First-principles data

Q: What does r²SCAN give for Cr2 Rh9 V1 (space group P-3m1)?
A: The DOS within ~0.4 eV of EF is 0.913 states/eV per atom, the spin polarization near the Fermi level is 23.62 % and the maximum spin magnetic moment on a single atom is 2.779 μ_B.

Q: What does GGA-PBEsol give for ordered AlP0.5As0.5 (space group P-4m2) (at a pressure of 4 GPa) (remark: without LO-TO splitting)?
A: The highest-frequency Γ mode without LO–TO splitting is 441 cm⁻¹.

Task: estimate the HSEsol result for Ge1 N2 Na2 (space group I4/mmm) (under biaxial strain of -0.75% in the (100) plane).
Answer: lowest optical phonon frequency at Γ (imaginary shown as negative) 89.43 cm⁻¹

Task: estimate the GGA-PBEsol result for Ba3La (space group I4/mmm).
Answer: lowest optical phonon frequency at Γ (imaginary shown as negative) 56.57 cm⁻¹, phonon-limited in-plane resistivity ρab at 300 K 48.29 μΩ·cm, c-axis ρe-ph at 300 K 50.93 μΩ·cm, electron-phonon coupling parameter 0.514 and conduction-electron mean free path at 300 K 3.616 nm